diamond cubic Si (Fd3̄m, no. 227), Ge_Si-Ga_Si pair, charge -1; r²SCAN (remark: such values missed their lab check; one k-point can split like atoms by about 0.3 eV; the frozen core may make Si's shifts 10 to 20% too large); initial-state Si 2p binding-energy shift from the perfect crystal (mean over 3 atoms 3.0 Å from the defect's centre, the lower in value of 2 sorts there): -0.69 eV; initial-state Si 2p binding-energy shift from the perfect crystal (mean over 3 atoms 3.0 Å from the defect's centre, the higher in value of 2 sorts there): -0.30 eV; initial-state Si 2p binding-energy shift from the perfect crystal (mean over 2 atoms 4.0 Å from the defect's centre, the lower in value of 2 sorts there): -0.32 eV; initial-state Si 2p binding-energy shift from the perfect crystal (mean over 5 atoms 4.0 Å from the defect's centre, the higher in value of 2 sorts there): -0.26 eV; initial-state Si 2p binding-energy shift from the perfect crystal (one atom 4.8 Å from the defect's centre): -0.33 eV; initial-state Si 2p binding-energy shift from the perfect crystal (mean over 2 atoms 4.9 Å from the defect's centre): -0.33 eV